DFT results

wurtzite Al0.67Sc0.33N with Zn on 6.25% of the cation sites and compensating vacancies on 2.08% of the N sites, stress-free, one quasi-random Al29Sc16Zn3N47 cell, single domain
functional: PBEsol
remark: not checked against measurements
piezoelectric constant e33: 2.67 C/m²
piezoelectric constant e31: -0.69 C/m²
piezoelectric constant e15: -0.26 C/m²
piezoelectric constant e31,f of a clamped film: -2.57 C/m²

wurtzite-structure AlN with 4.17% of its cation sites occupied by B, (0001)-oriented film at 0% biaxial strain, single Al46B2N48 special quasirandom structure, monodomain
functional: r2SCAN
remark: not checked against measurements
piezoelectric constant e33: 1.42 C/m²
piezoelectric constant e31: -0.55 C/m²
piezoelectric constant e15: -0.26 C/m²
piezoelectric constant e31,f of a clamped film: -0.94 C/m²

Hf0.5Zr0.5O2 (polar orthorhombic Pca2₁) doped with Y on 6.25% of the cation sublattice and charge-balanced by vacancies on 1.56% of O sites, (001) thin film under -1% epitaxial strain, equal biaxial, one Hf15Zr15Y2O63 SQS supercell, single-domain, Cartesian 1 along the longest lattice vector of the polar cell, 3 along +P with fluorite as the zero of polarization
functional: r2SCAN
remark: not checked against measurements
piezoelectric constant e33: -0.96 C/m²
piezoelectric constant e31: -1.04 C/m²
piezoelectric constant e32: -1.52 C/m²
piezoelectric constant e15: -0.12 C/m²
piezoelectric constant e24: 0.72 C/m²

wurtzite ZnO with Ti on 4.17% of the cation sites and compensating vacancies on 4.17% of the cation sites, stress-free, one quasi-random Zn44Ti2O48 cell, single domain
functional: HSE06
remark: not checked against measurements
piezoelectric constant e33: 1.18 C/m²
piezoelectric constant e31: -0.55 C/m²
piezoelectric constant e15: -0.38 C/m²
piezoelectric constant e31,f of a clamped film: -1.11 C/m²

wurtzite-structure AlN with 33.3% of its cation sites occupied by Lu, (0001)-oriented film at -2% biaxial strain, single Al32Lu16N48 special quasirandom structure, monodomain
functional: r2SCAN
remark: not checked against measurements
piezoelectric constant e33: 1.52 C/m²
piezoelectric constant e31: -0.72 C/m²
piezoelectric constant e15: -0.46 C/m²
piezoelectric constant e31,f of a clamped film: -1.46 C/m²

ZrO2 (polar orthorhombic Pca2₁) doped with Mg on 3.12% of the cation sublattice and charge-balanced by vacancies on 1.56% of O sites, (001) thin film under +1% epitaxial strain, equal biaxial, one Zr31MgO63 SQS supercell, single-domain, Cartesian 1 along the longest lattice vector of the polar cell, 3 along +P with fluorite as the zero of polarization
functional: r2SCAN
remark: not checked against measurements
piezoelectric constant e33: -1.65 C/m²
piezoelectric constant e31: -2.45 C/m²
piezoelectric constant e32: -1.96 C/m²
piezoelectric constant e15: -0.43 C/m²
piezoelectric constant e24: 0.62 C/m²

B-La co-doped wurtzite AlN with 8.33% B and 8.33% La on the cation sites, fully relaxed, single Al40B4La4N48 SQS, single domain
functional: r2SCAN
remark: not checked against measurements
piezoelectric constant e33: 1.65 C/m²
piezoelectric constant e31: -0.47 C/m²
piezoelectric constant e15: -0.42 C/m²
piezoelectric constant e31,f of a clamped film: -1.06 C/m²

ZrO2 (polar orthorhombic Pca2₁) doped with Sc on 6.25% of the cation sublattice and charge-balanced by vacancies on 1.56% of O sites, (001) thin film under +3% epitaxial strain, equal biaxial, one Zr30Sc2O63 SQS supercell, single-domain, Cartesian 1 along the longest lattice vector of the polar cell, 3 along +P with fluorite as the zero of polarization
functional: r2SCAN
remark: not checked against measurements
piezoelectric constant e33: -2.39 C/m²
piezoelectric constant e31: -4.20 C/m²
piezoelectric constant e32: -2.48 C/m²
piezoelectric constant e15: -0.77 C/m²
piezoelectric constant e24: 0.31 C/m²

polar orthorhombic (Pca21) ZrO2 with Sr on 3.12% of the cation sites and compensating vacancies on 1.56% of the O sites, (001) film at +1% biaxial strain, one quasi-random Zr31SrO63 cell, single domain, axis 1 the long one and 3 along the polarization as counted from fluorite
functional: r2SCAN+rVV10
remark: not checked against measurements
piezoelectric constant e33: -1.88 C/m²
piezoelectric constant e31: -2.08 C/m²
piezoelectric constant e32: -2.06 C/m²
piezoelectric constant e15: -0.38 C/m²
piezoelectric constant e24: 0.58 C/m²

wurtzite-structure GaN with 8.33% of its cation sites occupied by Sc, (0001)-oriented film at 0% biaxial strain, single Ga44Sc4N48 special quasirandom structure, monodomain
functional: r2SCAN+rVV10
remark: not checked against measurements
piezoelectric constant e33: 0.99 C/m²
piezoelectric constant e31: -0.47 C/m²
piezoelectric constant e15: -0.30 C/m²
piezoelectric constant e31,f of a clamped film: -0.78 C/m²

polar o-ZrO2 co-doped on the cation sublattice with Mg (3.12%) and W (3.12%), zero stress, single Zr30MgWO64 SQS, single domain, axis 1 ∥ long axis, axis 3 ∥ P (fluorite reference)
functional: HSE06
remark: not checked against measurements
piezoelectric constant e33: -1.67 C/m²
piezoelectric constant e31: -2.80 C/m²
piezoelectric constant e32: -2.02 C/m²
piezoelectric constant e15: -0.44 C/m²
piezoelectric constant e24: 0.60 C/m²

scandium-doped wurtzite GaN, 16.7% of cation sites, column-ordered along the c direction, σ = 0, Ga40Sc8N48 supercell, monodomain
functional: HSE06
remark: not checked against measurements
piezoelectric constant e33: 1.17 C/m²
piezoelectric constant e31: -0.46 C/m²
piezoelectric constant e15: -0.28 C/m²
piezoelectric constant e31,f of a clamped film: -0.86 C/m²

HfO2 (polar orthorhombic Pca2₁) doped with Ca on 3.12% of the cation sublattice and charge-balanced by vacancies on 1.56% of O sites, (111) thin film under -3% epitaxial strain, equal biaxial, one Hf31CaO63 SQS supercell, single-domain, Cartesian 1 along the longest lattice vector of the polar cell, 3 along +P with fluorite as the zero of polarization
functional: PBEsol
remark: not checked against measurements
piezoelectric constant e33: -1.96 C/m²
piezoelectric constant e31: -0.92 C/m²
piezoelectric constant e32: -1.66 C/m²
piezoelectric constant e15: -0.07 C/m²
piezoelectric constant e24: 0.72 C/m²

wurtzite-structure AlN with 16.7% of its cation sites occupied by La, fully relaxed, single Al40La8N48 SQS, single domain
functional: HSE06
remark: not checked against measurements
piezoelectric constant e33: 1.19 C/m²
piezoelectric constant e31: -0.60 C/m²
piezoelectric constant e15: -0.54 C/m²
piezoelectric constant e31,f of a clamped film: -1.00 C/m²

wurtzite Zn0.67Mg0.33O with Ce on 4.17% of the cation sites and compensating vacancies on 4.17% of the cation sites, stress-free, one quasi-random Zn28Mg16Ce2O48 cell, single domain
functional: LDA
remark: not checked against measurements
piezoelectric constant e33: 1.19 C/m²
piezoelectric constant e31: -0.44 C/m²
piezoelectric constant e15: -0.41 C/m²
piezoelectric constant e31,f of a clamped film: -1.29 C/m²

wurtzite AlN with In on 41.7% of the cation sites, stress-free, one quasi-random Al28In20N48 cell, single domain
functional: HSE06
remark: not checked against measurements
piezoelectric constant e33: 1.26 C/m²
piezoelectric constant e31: -0.57 C/m²
piezoelectric constant e15: -0.38 C/m²
piezoelectric constant e31,f of a clamped film: -0.98 C/m²

Mg-Hf co-doped wurtzite GaN with 4.17% Mg and 4.17% Hf on the cation sites, fully relaxed, single Ga44Mg2Hf2N48 SQS, single domain
functional: HSE06
remark: not checked against measurements
piezoelectric constant e33: 0.92 C/m²
piezoelectric constant e31: -0.43 C/m²
piezoelectric constant e15: -0.29 C/m²
piezoelectric constant e31,f of a clamped film: -0.69 C/m²

Ca-Sn co-doped wurtzite GaN with 12.5% Ca and 12.5% Sn on the cation sites, fully relaxed, single Ga36Ca6Sn6N48 SQS, single domain
functional: HSE06
remark: not checked against measurements
piezoelectric constant e33: 1.01 C/m²
piezoelectric constant e31: -0.44 C/m²
piezoelectric constant e15: -0.30 C/m²
piezoelectric constant e31,f of a clamped film: -0.79 C/m²

wurtzite-structure AlN with 8.33% of its cation sites occupied by In, (0001)-oriented film at +2% biaxial strain, single Al44In4N48 special quasirandom structure, monodomain
functional: LDA
remark: not checked against measurements
piezoelectric constant e33: 1.95 C/m²
piezoelectric constant e31: -0.55 C/m²
piezoelectric constant e15: -0.25 C/m²
piezoelectric constant e31,f of a clamped film: -1.24 C/m²

polar orthorhombic (Pca21) ZrO2 with Mn on 3.12% of the cation sites and compensating vacancies on 1.56% of the O sites, stress-free, one quasi-random Zr31MnO63 cell, single domain, axis 1 the long one and 3 along the polarization as counted from fluorite
functional: LDA
remark: not checked against measurements
piezoelectric constant e33: -1.64 C/m²
piezoelectric constant e31: -1.07 C/m²
piezoelectric constant e32: -1.69 C/m²
piezoelectric constant e15: -0.16 C/m²
piezoelectric constant e24: 0.75 C/m²

wurtzite-structure AlN with 8.33% of its cation sites occupied by Y, (0001)-oriented film at -1% biaxial strain, single Al44Y4N48 special quasirandom structure, monodomain
functional: r2SCAN
remark: not checked against measurements
piezoelectric constant e33: 1.47 C/m²
piezoelectric constant e31: -0.70 C/m²
piezoelectric constant e15: -0.41 C/m²
piezoelectric constant e31,f of a clamped film: -1.19 C/m²

orthorhombic Pca2_1 Hf0.5Zr0.5O2 with Al and Si on 12.5% and 6.25% of the cation sites and compensating V_O on 3.12% of the O sites, zero stress, single Hf13Zr13Al4Si2O62 SQS, single domain, axis 1 ∥ long axis, axis 3 ∥ P (fluorite reference)
functional: LDA
remark: not checked against measurements; functionals disagree widely
piezoelectric constant e33: -0.93 C/m²

polar orthorhombic (Pca21) Hf0.5Zr0.5O2 with Ga on 12.5% of the cation sites and compensating vacancies on 3.12% of the O sites, (001) film at 0% biaxial strain, one quasi-random Hf14Zr14Ga4O62 cell, single domain, axis 1 the long one and 3 along the polarization as counted from fluorite
functional: LDA
remark: not checked against measurements
piezoelectric constant e33: -1.49 C/m²
piezoelectric constant e31: -0.81 C/m²
piezoelectric constant e32: -1.69 C/m²
piezoelectric constant e15: -0.05 C/m²
piezoelectric constant e24: 0.78 C/m²

Hf0.75Zr0.25O2, polar orthorhombic Pca21 structure, O sublattice 1.56% vacant with no charge compensation, zero stress, single Hf24Zr8O63 SQS, single domain, axis 1 ∥ long axis, axis 3 ∥ P (fluorite reference)
functional: r2SCAN+rVV10
remark: not checked against measurements
piezoelectric constant e33: -1.62 C/m²
piezoelectric constant e31: -1.52 C/m²
piezoelectric constant e32: -1.54 C/m²
piezoelectric constant e15: -0.22 C/m²
piezoelectric constant e24: 0.66 C/m²

Nb,N-codoped polar orthorhombic HfO2 (Pca2₁) with Nb on 6.25% of cation sites and N on 3.12% of anion sites, zero stress, single Hf30Nb2O62N2 SQS, single domain, axis 1 ∥ long axis, axis 3 ∥ P (fluorite reference)
functional: LDA
remark: not checked against measurements
piezoelectric constant e33: -1.42 C/m²
piezoelectric constant e31: -1.49 C/m²
piezoelectric constant e32: -1.50 C/m²
piezoelectric constant e15: -0.24 C/m²
piezoelectric constant e24: 0.78 C/m²

polar o-HfO2 co-doped on the cation sublattice with Al (6.25%) and Ta (6.25%), (001) thin film under -2% epitaxial strain, equal biaxial, one Hf28Al2Ta2O64 SQS supercell, single-domain, Cartesian 1 along the longest lattice vector of the polar cell, 3 along +P with fluorite as the zero of polarization
functional: LDA
remark: not checked against measurements
piezoelectric constant e33: -0.99 C/m²
piezoelectric constant e31: -1.10 C/m²
piezoelectric constant e32: -1.50 C/m²
piezoelectric constant e15: -0.19 C/m²
piezoelectric constant e24: 0.68 C/m²

Ca-Sn co-doped wurtzite AlN with 12.5% Ca and 12.5% Sn on the cation sites, fully relaxed, single Al36Ca6Sn6N48 SQS, single domain
functional: LDA
remark: not checked against measurements
piezoelectric constant e33: 1.64 C/m²
piezoelectric constant e31: -0.67 C/m²
piezoelectric constant e15: -0.40 C/m²
piezoelectric constant e31,f of a clamped film: -1.33 C/m²

polar o-ZrO2 co-doped on the cation sublattice with Sc (3.12%) and Nb (3.12%), zero stress, single Zr30ScNbO64 SQS, single domain, axis 1 ∥ long axis, axis 3 ∥ P (fluorite reference)
functional: LDA
remark: not checked against measurements
piezoelectric constant e33: -1.76 C/m²
piezoelectric constant e31: -1.29 C/m²
piezoelectric constant e32: -1.74 C/m²
piezoelectric constant e15: -0.20 C/m²
piezoelectric constant e24: 0.78 C/m²

Hf0.5Zr0.5O2 (polar orthorhombic Pca2₁) doped with Mg on 6.25% of the cation sublattice and charge-balanced by vacancies on 3.12% of O sites, (111) thin film under 0% epitaxial strain, equal biaxial, one Hf15Zr15Mg2O62 SQS supercell, single-domain, Cartesian 1 along the longest lattice vector of the polar cell, 3 along +P with fluorite as the zero of polarization
functional: r2SCAN
remark: not checked against measurements
piezoelectric constant e33: -0.82 C/m²
piezoelectric constant e31: -1.02 C/m²
piezoelectric constant e32: -1.17 C/m²
piezoelectric constant e15: -0.07 C/m²
piezoelectric constant e24: 0.67 C/m²

polar orthorhombic (Pca21) HfO2 with La on 12.5% of the cation sites and Ta on 12.5% of the cation sites, stress-free, one quasi-random Hf24La4Ta4O64 cell, single domain, axis 1 the long one and 3 along the polarization as counted from fluorite
functional: r2SCAN+rVV10
remark: not checked against measurements; the polar phase is strongly distorted
piezoelectric constant e33: -2.71 C/m²
piezoelectric constant e31: -2.47 C/m²
piezoelectric constant e32: -1.77 C/m²
piezoelectric constant e15: -0.43 C/m²
piezoelectric constant e24: 0.70 C/m²

vacancy-compensated Ca-doped wurtzite Al0.67Sc0.33N (Ca on 6.25% of cation sites, vacancies on 2.08% of N sites), fully relaxed, single Al29Sc16Ca3N47 SQS, single domain
functional: r2SCAN+rVV10
remark: not checked against measurements
piezoelectric constant e33: 2.47 C/m²
piezoelectric constant e31: -0.61 C/m²
piezoelectric constant e15: -0.32 C/m²
piezoelectric constant e31,f of a clamped film: -2.12 C/m²

ZrO2 (polar orthorhombic Pca2₁) doped with Y on 6.25% of the cation sublattice and charge-balanced by vacancies on 1.56% of O sites, (111) thin film under -1% epitaxial strain, equal biaxial, one Zr30Y2O63 SQS supercell, single-domain, Cartesian 1 along the longest lattice vector of the polar cell, 3 along +P with fluorite as the zero of polarization
functional: r2SCAN
remark: not checked against measurements
piezoelectric constant e33: -1.40 C/m²
piezoelectric constant e31: -1.18 C/m²
piezoelectric constant e32: -1.73 C/m²
piezoelectric constant e15: -0.16 C/m²
piezoelectric constant e24: 0.74 C/m²